| Compound | Symmetry | Case | Method | Remark | Result |
|---|---|---|---|---|---|
| amorphous InGaZnO4 of low density (5.24 g/cm³) | - | Ga atom (neighbours O at 1.83, 1.84 and 1.95 Å; H at 1.59 Å; nearest metal Ga at 3.04 Å; 1.59 Å from the defect) at an O vacancy holding two H (charge +2; as one H on metal and a hydroxyl; the missing O was bonded to 2 Ga and 1 Zn; nearest metals Ga at 1.8 Å, Zn at 2.0 Å, Ga at 2.7 Å, Zn at 3.1 Å and Zn at 3.6 Å) | HSE06 on r2SCAN geometries | such values missed their lab check; a learned potential made the glass | ⁷¹Ga quadrupolar coupling constant C_Q 20.5 MHz; EFG asymmetry parameter η 0.71 |
| La/W co-substituted Pca2₁ Hf0.5Zr0.5O2 (La on 12.5% of cation sites, W on 6.25% of cation sites) | - | stress-free, one Hf13Zr13La4W2O64 SQS, monodomain, 1 = long axis, 3 = polarization direction with fluorite as the nonpolar reference | r2SCAN+rVV10 | - | e33 (clamped-ion) 0.58 C/m2; piezoelectric tensor component e33, internal-displacement contribution -2.54 C/m2; clamped-ion component C33 of the elastic tensor 418 GPa |
| uncovered (0001) face of cobalt | - | surface Co atom (bonded to H and 9 Co; level with the adsorbate-free surface's top heavy atom; one of 3 alike) beside reacted HCl (split into Cl (on Co) and H (on Co)), 1.19 nm⁻² coverage | r2SCAN ΔSCF on r2SCAN+rVV10 geometries | its calibration, in a metal, may not carry over; other products may be lower; about the mean of a spin-split line | Co 2p3/2 binding energy (referenced to the Fermi level, calibrated to one measured line) 778.33 eV |
| the reaction SiH2* → SiH* + H* on W(110) | - | - | harmonic transition-state theory on RPBE//rev-vdW-DF2 | - | log10(k_f/s⁻¹) at 200 °C 12.7; log10(k_f/s⁻¹) at 300 °C 12.7; log10(k_f/s⁻¹) at 400 °C 12.8; log10 of the reverse rate coefficient in s⁻¹ per surface site at 300 °C, for unit coverages of the reacting species 9.3 |
| polar o-phase (Pca21) HfO2 (111) film with 5 layers of metal ions and vacuum on both sides | - | c as the polar axis, uptake of 1 NH3 per surface in a 45 Å² cell | one-shot HSE06 on r2SCAN+rVV10 orbitals and geometries | not checked against measurements; sensitive to the arrangement of H; the k-mesh can miss a band edge | χ (bulk CBM, P⁺ surface) -0.39 eV; electron affinity E_vac − E_C (bulk E_C, surface with negative bound polarization charge) 1.58 eV |
| beta-silicon nitride | - | substitutional P impurity at the Si site (P_Si), charge -2, spin 1/2, about C1 symmetry, nucleus: N with 3 Si at 1.72 to 1.75 Å, 3.04 Å from the atom with the most spin | hybrid DFT (HSE06) | this charge is never the stable one | smallest-magnitude principal value of the ¹⁴N hyperfine tensor 2.55 MHz; ¹⁴N HFC principal value A_ii (second largest in magnitude) 2.62 MHz; largest-magnitude principal value of the ¹⁴N hyperfine tensor 7.67 MHz; core contribution to A_iso(¹⁴N) -1.50 MHz |
| α-alumina | - | Al self-interstitial (Al_i), charge 0, spin 1/2, about C3 symmetry, nucleus: O with 4 Al at 1.81 to 2.02 Å, 1.81 Å from the atom with the most spin, mean of 3 alike | hybrid DFT (HSE06) | the state is in doubt; the sign means little, as η is near 1 | ¹⁷O quadrupole coupling constant -1.63 MHz; EFG asymmetry parameter η 0.94 |
| gas-phase reaction ReF6 → ReF5 + F | - | - | ωB97M(2)//PBE0-D3(BJ) | spin-orbit coupling is treated only roughly | DH_298 (bond dissociation enthalpy) 384.2 kJ/mol |
| Si2ON2 (disilicon dinitride oxide) | Cmc21 | substitutional S impurity at the N site (S_N) | DFT (r2SCAN) | - | N_unpaired (q = +1) 0.0; N_unpaired (q = -1) 0.0; N_unpaired (q = -2) 1; N_unpaired (q = -3) 0.0; on-site magnetic moment of S in the -2 charge state, integrated over the PAW sphere 0.11 μ_B |
| gas-phase reaction [In(NHMe)3]2 → 2 In(NHMe)3 | - | - | ωB97M(2)//PBE0-D3(BJ) | not checked against measurements | dissociation enthalpy ΔH at 298 K 202.2 kJ/mol |
| clean (2 × 1) Si(001) surface | - | band of the rock of GeH3 bonded to Ge (2 modes per cell) at the reacting site after the step GeH4(g) → GeH3* + H* (at neighbouring atoms of two dimers in one row (bare Si and bare Ge)), 2.4 nm² supercell | r2SCAN+rVV10 | the product may have lower forms | harmonic wavenumber of the lowest mode in the band 453 cm-1; ω_harm (highest mode of the band) 460 cm-1 |
| H-for-Se substitution in a freestanding 1T-phase PtSe2 monolayer | - | - | rev-vdW-DF2 | such values missed their lab check | trap level E_t − E_v (+1/0) 0.31 eV; trap depth E_c − E_t (+1/0) 1.00 eV; charge-state transition energy E(+1/0) on the absolute vacuum scale -5.56 eV; trap level E_t − E_v (0/-1) 1.24 eV; trap depth E_c − E_t (0/-1) 0.07 eV; charge-state transition energy E(0/-1) on the absolute vacuum scale -4.62 eV |
| amorphous In-Ga-Zn oxide (In:Ga:Zn = 1:2:1) | - | O atom (neighbours Ga at 1.92 Å (which has 4 O), Zn at 1.99 Å (4 O), Ga at 2.06 Å (3 O), In at 2.39 Å (6 O); 3.6 Å from the defect) at an O vacancy (charge 0; the missing O was bonded to 3 Ga; nearest metals Ga at 1.6 Å, Ga at 1.8 Å, Ga at 2.4 Å, Zn at 2.7 Å and Ga at 3.5 Å), 1 eV broadening, energy scale calibrated to ZnO's measured peak | LAK with a full core hole on r2SCAN geometries | not checked against measurements; a learned potential made the glass | σ_peak (O K-edge absorption, 1st of 2 peaks) 1.56 Mb; absolute height of the 2nd of 2 peaks in the oxygen K-edge absorption spectrum 0.89 Mb |
| pristine NiSi(010) in the Pnma setting with b as the smallest lattice parameter | - | Cl atom (bonded to Ti, and to Si of the surface; one of 2 alike) of intact adsorbed TiCl4, 0.89 nm⁻² coverage | r2SCAN+rVV10 | the thin slab distorts; the surface is metastable, as it has a lower form; may be in another magnetic state; at best metastable, as a reacted form is lower | d(Cl–Ti) 2.54 angstrom; bond length between adsorbate Cl and surface Si 2.19 angstrom; z coordinate relative to the highest non-hydrogen atom of the slab without adsorbate 2.1 angstrom |
| c-indium oxide | - | O self-interstitial (O_i), μ_tot(q = -1) = 1 μB, μ_tot(q = -2) = 0 μB | r2SCAN + one-dimensional multiphonon theory with HSE06 coupling | one charge is never the lowest (negative U); the host also self-traps holes; from an extrapolated curve; other routes probably dominate; such values missed their lab check badly, and real capture can be far faster | σ_p(T = 300 K) for direct multiphonon capture of a hole at a defect of charge -2 1.7e-15 cm² |
| gaseous GaMe2(NH2) | - | name: amidodimethylgallium | binary-encounter-Bethe (BEB) theory on Hartree-Fock orbitals with an ωB97M-V threshold | not checked against measurements | total electron impact ionisation cross-section at 10 eV 0.0915 Å²; total electron impact ionisation cross-section at 12 eV 0.551 Å²; total electron impact ionisation cross-section at 15 eV 1.57 Å²; total electron impact ionisation cross-section at 20 eV 4.19 Å²; total electron impact ionisation cross-section at 30 eV 7.80 Å²; total electron impact ionisation cross-section at 50 eV 10.9 Å² |